First-principles data

compound	theory	Sc height above the topmost atoms of the clean surface [Å]	off-centre displacement of the scandium atom [Å]	r(Sc–nearest W) [Å]	Bader charge of the scandium atom [e]	maximum host-atom displacement Δr$_{max}$ [Å]
single Sc-for-W substitution in the uppermost atomic plane of W(100)	rev-vdW-DF2	0.42	0.52	2.90	1.27	0.18